1. gas-phase silylation reaction CuI + SiH<sub>4</sub> → Cu(SiH<sub>3</sub>) + HI: transition-state theory with Eckart tunneling on PW6B95-D3(BJ)//ωB97X-D3(BJ) (remark: not checked against measurements) log10 k at 100 °C (high-pressure limit, k in cm³ molecule⁻¹ s⁻¹) -23.6, log10 k at 200 °C (high-pressure limit, k in cm³ molecule⁻¹ s⁻¹) -20.8, log10 k at 300 °C (high-pressure limit, k in cm³ molecule⁻¹ s⁻¹) -19.1, log10 k at 400 °C (high-pressure limit, k in cm³ molecule⁻¹ s⁻¹) -17.9
2. amorphous 4:1:1 indium-gallium-zinc oxide, O atom (neighbours Ga at 1.88 Å (which has 4 O), Zn at 1.94 Å (4 O), In at 2.22 Å (5 O), In at 2.52 Å (6 O); 2.63 Å from the defect) at an O vacancy holding one H (charge +1; as H on metal; the missing O was bonded to 2 In, 1 Ga and 1 Zn; nearest metals Ga at 2.0 Å, Zn at 2.2 Å, In at 2.4 Å, In at 2.6 Å and In at 2.8 Å): LAK ΔSCF on r²SCAN geometries (remark: not checked against measurements; a learned potential made the glass; without the cell's charged background, about 0.2 eV higher per unit of positive charge) E<sub>B</sub>(O 1s) − ⟨E<sub>B</sub>(O 1s, defect-free film)⟩ 0.90 eV
3. rock-salt TiN, (V<sub>N</sub> + O<sub>N</sub>) complex, lowest-energy structure on the migration pathway: PBEsol (remark: a rival form or path lies close; not checked against measurements) algebraically smallest eigenvalue of P<sub>ij</sub>, the elastic dipole tensor (positive if the crystal expands) 0.3 eV, intermediate eigenvalue of the elastic dipole tensor (positive for lattice expansion) 0.5 eV, largest principal value of the elastic dipole tensor (positive for lattice expansion) 0.7 eV
4. a-InZnO (In:Zn = 2:1), In atom (bonded to 5 O at 2.07 to 2.20 Å), quenched, defect-free, sample ID 1: r²SCAN with semicore states (remark: such values missed their lab check, which had only other elements; a learned potential made the glass) C_Q (e²qQ/h) of ¹¹⁵In 145 MHz
5. CF3COOH adsorbed on hydroxylated monoclinic HfO2(-111), with 2.3 terminal OH and 2.3 bridging OH per nm², coverage 0.76 per nm², reacted: split into C2O2F3 (on Hf) and H (on O), 1 O-H bond opened: rev-vdW-DF2//r²SCAN+rVV10 (remark: not checked against measurements; other products may be lower) E<sub>ads</sub> for reactive adsorption from the gas phase (negative if exothermic) -2.33 eV
6. Σ19 (116)[1-10] symmetric tilt grain boundary in rock-salt MgO: r2SCAN (remark: from thin grains and few k-points, so it can be tenths of an eV off) position of the highest occupied level relative to the bulk valence band edge 0.77 eV, lowest unoccupied level with respect to the bulk conduction band bottom -1.73 eV
7. Pca2_1 Hf<sub>0.5</sub>Zr<sub>0.5</sub>O<sub>2</sub> (111) slab in vacuum (8 cation layers), polar axis along c, alternating Hf and Zr planes, 4 H<sub>2</sub>O adsorbed on each surface and 1 H⁺ transferred from the positive to the negative surface per 45 Å² cell: one-shot HSE06 on r²SCAN+rVV10 orbitals and geometries (remark: not checked against measurements; some molecules are loosely bound and turn easily; sensitive to the arrangement of H) ionisation energy change ΔIE from the bare film (bulk band-edge reference, two-face average) -1.56 eV
8. wurtzite GaN, Cl<sub>N</sub> center, q = +2: r2SCAN (remark: such values missed their lab check, which had only other elements) Ga 2p binding energy shift from the defect-free crystal in the initial-state approximation, for one atom 2.4 Å from the defect centre (lower value of 2 site types at this distance) 1.46 eV, Ga 2p BE(defective) − BE(pristine), initial state only, 3-atom mean for the higher-valued of 2 kinds of site at 2.4 Å from the defect centre 1.55 eV
9. a regular Zn-O bond near the interface of amorphous HfO2 on amorphous InGaZn4O7, 1.9 Å into the amorphous InGaZn4O7 from interface 2, total charge 0, reaction: among the atoms of Zn-O + HF, a step that breaks Zn-O, Zn-F, O-Hf, Hf-O and O-H and forms Zn-F, O-Hf, O-H and Hf-O: r²SCAN + transition-state theory with a kT/h prefactor (remark: one path at one site in one model; a more direct path may be much lower; may include a change elsewhere in the stack; an end point may not be fully relaxed; not checked against measurements) log10 of the ZPE-corrected forward rate constant in s⁻¹ at 125 °C -2.3, log10 of the ZPE-corrected forward rate constant in s⁻¹ at 400 °C 4.1, log10 of the backward rate constant in s⁻¹, including ZPE correction, at 125 °C 2.8, log10 of the backward rate constant in s⁻¹, including ZPE correction, at 400 °C 7.2
10. Si on Ga's site in free-standing monolayer GaSe: r²SCAN+rVV10+SOC (remark: one charge is never the lowest in HSE06 (negative U); such values missed their lab check) (1+/0) charge transition level above the VBM 1.85 eV, (1+/0) charge transition level below the CBM 0.72 eV, absolute (+1/0) transition level (vacuum level = 0) -4.21 eV, (0/1-) charge transition level above the VBM 1.93 eV, (0/1-) charge transition level below the CBM 0.64 eV, absolute (0/-1) transition level (vacuum level = 0) -4.13 eV
11. gas-phase dissociative electron attachment e⁻ + Sn(NEtMe) → Sn + NEtMe⁻: PBE0-D3(BJ)//ωB97X-D3(BJ) (remark: not checked against measurements; an atom's spin-orbit lowering may be too small) thermodynamic threshold energy at 0 K 1.92 eV
12. CH<sub>2</sub>CHCH on Al-terminated θ-CuAl<sub>2</sub>(001): rev-vdW-DF2 shortest adsorbate-to-substrate C–Al bond distance 2.02 Å, length of the longest C-H bond within the adsorbed species 1.10 Å, internal C-C bond length of the adsorbate 1.42 Å